First-principles data

[rev-vdW-DF2] surface reaction between MoF6* and AlH2* giving MoF5* and AlH2F* on molybdenum (110) (remark: this method puts whole depositions too far uphill; an adsorbed state has a lower form, perhaps behind a barrier): ΔE_rxn (species adsorbed separately) = -2.69 eV
[optB88-vdW//rev-vdW-DF2] reaction Al(acac)(CH3)2* → Al(CH3)2* + acac* on Rh(211), acac: acetylacetonate (remark: this method puts whole depositions too far uphill): ΔE_rxn (species adsorbed separately) = -0.04 eV
[optB88-vdW//r²SCAN+rVV10] clean (0001) surface of ruthenium, reaction Ru(EtCp)2 → C14H17Ru* + H* (by C-H scission; Ru(EtCp)2 = bis(ethylcyclopentadienyl)ruthenium) at a full inhibitor layer of bis(dimethylamino)dimethylsilane (bound by SiMe2(NMe2)2 → SiC6H17N2* + ½ H2; 1.9 per nm²), 1.57 nm² periodic slab model (remark: not checked against measurements; the inhibitors move aside, over an unknown barrier): reaction energy before product desorption, relative to the separated reactants = -0.40 eV
[optB88-vdW//rev-vdW-DF2] splitting of chemisorbed SiH2 into adsorbed SiH and a hydrogen adatom on Si-terminated NbSi2(10-12) (remark: not checked against measurements): ΔE_rxn (species adsorbed separately) = -0.39 eV
[optB88-vdW//rev-vdW-DF2] surface reaction CHCHC(CHC)CHCH_ads → CHCHC(CHC)CHC_ads + H_ads on single-crystal Ni(111) (remark: not checked against measurements): ΔE_rxn (species adsorbed separately) = -0.01 eV
[rev-vdW-DF2] *CH3C + *O → *CH2C + *OH on Ir(111) (remark: not checked against measurements): ΔE_rxn (species adsorbed separately) = 0.46 eV
[RPBE//rev-vdW-DF2] reaction H2O* → OH* + H* on Si-terminated CoSi2(111) precovered with 5.4 SiCl per nm², periodic surface cell of 1.12 square nanometres (remark: not checked against measurements): ΔE_rxn (species adsorbed separately) = -0.41 eV
[HSE06-D3(BJ)//r²SCAN+rVV10] H-covered Si(001)-(2×1) whose reaction site has one Sb atom directly underneath, reaction H* + H* → H2(g) (recombinative desorption) at the two atoms of one dimer (Si-H and Si-H), 2.36 nm² simulation cell (remark: not checked against measurements): ΔE_rxn (separated products) = 1.11 eV, energy of reaction to the adsorbed products (desorption not included) = 1.06 eV, desorption energy of the volatile product = 0.05 eV
[r²SCAN+rVV10//rev-vdW-DF2] Ti(NH3)Cl2(ads) → Ti(NH3)Cl(ads) + Cl(ads) on TiN(100) with mixed N/Ti termination (remark: this method puts whole depositions too far uphill): ΔE_rxn (species adsorbed separately) = 1.11 eV
[RPBE//rev-vdW-DF2] reaction Al(iPr-amd)(CH3)2* → Al(CH3)2* + iPr-amd* on Cu(111), iPr-amd: N,N'-diisopropylacetamidinate (remark: this method puts whole depositions too far uphill): ΔE_rxn (species adsorbed separately) = 1.27 eV
[optB88-vdW//r²SCAN+rVV10] model SiOCH: methylated a-SiO2, 2.8 Si-CH3 nm⁻², 1.4 OH nm⁻², reaction MeSH → SMe* + H* (by S-H scission, opening one of the surface's Si-O bonds; MeSH = methanethiol), 1.45 nm² periodic slab model (remark: not checked against measurements; one patch of a glass that a learned potential made; the slab may have a lower form): reaction energy before product desorption, relative to the separated reactants = -0.23 eV
[RPBE//rev-vdW-DF2] *Mo(NH3)(OH) → *Mo(H2O)(NH2) on β-Mo2N(001) (Mo/N termination) (remark: this method puts whole depositions too far uphill): ΔE_rxn (species adsorbed separately) = 0.37 eV
[optB88-vdW//rev-vdW-DF2] SiF3I* → SiF3* + I* step on the Ni-terminated δ-Ni2Si(100) slab (axes b < a < c) (remark: not checked against measurements): ΔE_rxn (species adsorbed separately) = -1.48 eV
[RPBE//r²SCAN+rVV10] clean Si(001)-2×1, strained by +3.0% in its plane, reaction P (adatom) + Si (top layer) → P (top layer) + Si (adatom) (an adatom's exchange into the top layer), 2.51 nm² cell (remark: not checked against measurements; a bare dimer is flat rather than buckled in some state; its electronic state is in doubt; on this stretched face a flat dimer may be lower): energy of reaction = -0.18 eV
[rev-vdW-DF2] cyclo[CCCH2CH2CHCHCHCH2]* → cyclo[CCCH2CHCHCHCHCH2]* + H* on Al/Ir-terminated IrAl(110) (remark: not checked against measurements): ΔE_rxn (species adsorbed separately) = -0.54 eV
[PBE0-D3(BJ) on r²SCAN+rVV10 geometries] Ta2O5 in the amorphous state, reaction Ta-O + H2O → Ta-OH + H-O of one molecule with one Ta-O bond, single typical site: bond length 1.81 Å, Ta under attack with 5 O neighbors, departing O with 2 Ta neighbors and a bond angle of 141° (remark: the same calculation in r2SCAN+rVV10 missed its lab check on reaction energies; a learned potential made the glass; the search is unsure in glasses with a metal; the attacked bond doesn't fully break): energy of reaction from the separated gas molecule and glass, negative when energetically favored = 0.08 eV